Calculated properties

compound & case & theory & transition-state Cu–O bond length for the bond being broken [Å] & magnitude of the imaginary vibrational wavenumber at the saddle point, slab kept rigid [cm⁻¹] & q_ads(TS), net Bader charge [e] & ZPE correction to the forward barrier [eV] \\
\hline
the reaction Cu(CH3C(O)CHC(CH2)O)(acac)* → Cu(acac)* + CH3C(O)CHC(CH2)O* on Al/Cu-terminated η2-CuAl(001) (axes b < c < a) & acac: acetylacetonate & rev-vdW-DF2 & 3.04 & 27 & -2.54 & -0.01 \\